Computed values

compound; case; theory; remark; equilibrium defect charge at E_F − E_V = 0, referenced to the 4H-SiC valence band [e]; q at E_F = E_CBM (4H-SiC) [e]
a C dangling bond (backed by three Si) with B in place of the C near the interface of SiO2 on the polar faces of 4H-SiC; 1.0 Å into the 4H-SiC from interface 2, the C face, (000-1), of 4H-SiC against SiO2; HISS; "one site in one model; shallow levels aren't counted"; 1; -1